Task: estimate the PBE+D3(BJ) result for neutral lithium at an interstitial site (Li$_{\mathrm{i}}$) in HfZrSe$_{2}$Te$_{2}$ (space group P3m1, no. 156) (vs. pure elements, 24 atoms/cell).
Answer: defect formation energy -1.6 eV

Task: estimate the PET-OMat-S (machine-learned potential) result for a neutral tellurium vacancy (V$_{\mathrm{Te}}$) (next to 3 Sb) in a sheet of BiSbSeTe$_{2}$ (vs. pure elements, 35 atoms/cell).
Answer: defect formation energy 1.5 eV

Q: What does PBEsol+D3 give for a neutral oxygen vacancy (V$_{\mathrm{O}}$) in rock-salt CdO (in the oxygen-rich limit, using a cell of 32 atoms)?
A: The defect formation energy is 3.1 eV.

Task: estimate the DFT-LDA result for a neutral vacancy (V$_{\mathrm{Ge}}$) (site 1 of 2) in R8 Ge (vs. pure elements, 32 atoms/cell) (remark: doubtful: it includes the strain energy of another functional's geometry).
Answer: defect formation energy 1.7 eV

Task: estimate the optB88-vdW result for a neutral Zr-on-Ni antisite (16-fold site) in ZrNi5 (space group F-43m) (24-atom cell, Zr-rich) (remark: doubtful: it includes the strain energy of another functional's geometry).
Answer: defect formation energy -0.7 eV

Task: estimate the MS2 result for a neutral Al-on-Si antisite in SrAlSi (space group P-6m2) (24-atom cell, from the pure elements) (remark: doubtful: it includes the strain energy of another functional's geometry).
Answer: defect formation energy 0.3 eV

Task: estimate the PBE+D3(BJ) result for neutral fluorine at an interstitial site (F$_{\mathrm{i}}$) in SiS2-type BeBr$_{2}$ (in the beryllium-rich limit, using a cell of 30 atoms).
Answer: defect formation energy -1.0 eV

Task: estimate the SevenNet-0 (machine-learned potential) result for a neutral calcium vacancy (V$_{\mathrm{Ca}}$) (10-fold site) in anti-K2NiF4-type Ca$_{4}$Sb$_{2}$O (vs. pure elements, 35 atoms/cell).
Answer: defect formation energy 2.3 eV

Q: What does DFT (PBEsol) give for a neutral native carbon interstitial (C$_{\mathrm{i}}$) in rock-salt TaC (in the carbon-rich limit, using a cell of 32 atoms)?
A: The defect formation energy is 5.5 eV.

Task: estimate the r2SCAN meta-GGA result for a neutral palladium vacancy (V$_{\mathrm{Pd}}$) (next to 9 Pd and 3 Pt) in PtPd$_{2}$ (space group P-3m1, no. 164) (in the palladium-rich limit, using a cell of 24 atoms).
Answer: defect formation energy 1.0 eV

Q: What does PBE+D3(BJ) give for neutral hydrogen at an interstitial site (H$_{\mathrm{i}}$) in ordered MoS$_{1.75}$Se$_{0.25}$ (space group P3m1, no. 156) (vs. pure elements, 48 atoms/cell)?
A: The defect formation energy is 1.6 eV.

Task: estimate the r2SCAN+D3(BJ) result for a neutral In antisite on the Ga site (In_Ga) in InGaAl2N4 (space group I-4) (40-atom cell, from the pure elements).
Answer: defect formation energy 1.2 eV

Q: What does r2SCAN meta-GGA give for a neutral native tantalum interstitial (Ta$_{\mathrm{i}}$) in Hf$_{3}$TaSe$_{7}$Te (space group P3m1, no. 156) (vs. pure elements, 36 atoms/cell) (remark: doubtful: it includes the strain energy of another functional's geometry)?
A: The defect formation energy is 1.8 eV.

Task: estimate the DFT (PBE) result for a neutral native strontium interstitial (Sr$_{\mathrm{i}}$) in SrBr$_{2}$ (space group Pnma, no. 62) (in the bromine-rich limit, using a cell of 24 atoms).
Answer: defect formation energy 8.6 eV

Task: estimate the SevenNet-l3i5 (machine-learned potential) result for a neutral aluminum vacancy (V$_{\mathrm{Al}}$) (site 4 of 5) in GaAl$_{5}$Sb$_{6}$ (space group Pm, no. 6) (vs. pure elements, 24 atoms/cell).
Answer: defect formation energy 1.2 eV

Task: estimate the revTPSS result for neutral copper at an interstitial site (Cu$_{\mathrm{i}}$) in zinc-blende InN (in the nitrogen-rich limit, using a cell of 32 atoms) (remark: doubtful: it includes the strain energy of another functional's geometry).
Answer: defect formation energy 2.3 eV

Q: What does r2SCAN+D4 give for a neutral Bi vacancy in Bi2Te3 (space group R-3m) (35-atom cell, Te-rich) (remark: doubtful: it includes the strain energy of another functional's geometry)?
A: The defect formation energy is 1.8 eV.

Q: What does AM05 give for a neutral Ga-on-In antisite in In2Ga2As3P (space group Fmm2) (under -1% of biaxial strain in the (010) plane ({100} on the underlying tetragonal axes), 32-atom cell, from the pure elements) (remark: doubtful: it includes the strain energy of another functional's geometry)?
A: The defect formation energy is -0.3 eV.

Task: estimate the optB88-vdW result for a neutral tellurium vacancy (V$_{\mathrm{Te}}$) (site 6 of 6) in Bi$_{5}$SbTe$_{6}$ (space group P3m1, no. 156) (vs. pure elements, 36 atoms/cell) (remark: doubtful: it includes the strain energy of another functional's geometry).
Answer: defect formation energy 1.8 eV

Task: estimate the r2SCAN meta-GGA result for a neutral H interstitial in Ga4AlAs4Sb (space group P1) (30-atom cell, from the pure elements) (remark: doubtful: it includes the strain energy of another functional's geometry).
Answer: defect formation energy 1.7 eV

Task: estimate the optB88-vdW result for a neutral native titanium interstitial (Ti$_{\mathrm{i}}$) in Ti$_{5}$Ge$_{3}$ (space group P6$_{3}$/mcm, no. 193) (in the titanium-rich limit, using a cell of 32 atoms) (remark: doubtful: it includes the strain energy of another functional's geometry).
Answer: defect formation energy 2.1 eV

Q: What does DFT (PBEsol) give for a neutral zinc antisite on the silver site (Zn$_{\mathrm{Ag}}$) in ZnAg$_{3}$ (space group P6$_{3}$/mmc, no. 194) (in the silver-rich limit, using a cell of 24 atoms)?
A: The defect formation energy is 0.1 eV.

Q: What does PBE+rVV10L give for a neutral cobalt vacancy (V$_{\mathrm{Co}}$) in Nb$_{4}$Co$_{4}$Sn$_{3}$Pb (space group P-43m, no. 215) (vs. pure elements, 24 atoms/cell) (remark: doubtful: it includes the strain energy of another functional's geometry)?
A: The defect formation energy is 2.5 eV.

Q: What does MACE-MPA-0 (machine-learned potential) give for a neutral yttrium vacancy (V$_{\mathrm{Y}}$) in YHfFe$_{4}$ (space group F-43m, no. 216) (vs. pure elements, 24 atoms/cell)?
A: The defect formation energy is 1.9 eV.